DFT results

[r2SCAN] tetragonal Ba10CaLa [I4/mmm], (100)-plane biaxial strain: +2%, cell clamped out of plane: density of states within about 0.4 eV of the Fermi level = 1.508 states/eV per atom, energy relative to the unstrained cell = 3.573 meV/atom, mean in-plane stress, positive in tension = 0.440 GPa
[r²SCAN+rVV10] rhombohedral GaAl3BP5 [R3m], +2% equibiaxial strain in (0001): volume = 19.2 Å³/atom
[PET-MAD-S 1.6+D3(BJ) (machine-learned potential)] LaYLuF3Br6 [Cm]: bulk modulus = 25 GPa
[r²SCAN+D3(BJ)] Sb4Se4TeS [P2/m]: density = 5.811 g/cm³, mean distance to the nearest neighbour = 2.814 Å, lattice constant a = 6.971 Å, lattice constant b = 4.043 Å, lattice constant c = 10.01 Å, β of the conventional cell = 102.8 °
[SCAN] cubic LiTiPdGa [F-43m]: mean electron mass = 2.16 m_e
[r²SCAN+D4] trigonal BaAlAs2O8 [P-3m1]: energy of formation = -2.04 eV/atom
[MS-PBEl] hexagonal Ti2RhPtIn2 [P-6m2]: density of states within about 0.2 eV of the Fermi level = 0.582 states/eV per atom
[HSE06] monoclinic Ba4SbICl4 [Cm] (remark: doubtful: the cell and its end members may not have kept one structure): energy of mixing from Ba4SbI5 and Ba4SbCl5 in the C2/m structure = -6.387 meV/atom